First-principles data

Ti3NbRu4 (Pmmm) / r2SCAN / volume 14.8 Å3/atom
CoSbAsO6 (#163) / r2SCAN+U / density of states effective mass for electrons 0.32 m₀ / effective DOS Nc (T = 300 K) 4.6e+18 per cm³ / spacing of the two lowest conduction bands in the spin channel of the CBM 1.13 eV / effective mass of holes 6.8 m₀ / DOS effective mass m*_DOS (holes) 11 m₀ / effective density of states in the valence band at 300 K 9.1e+20 per cm³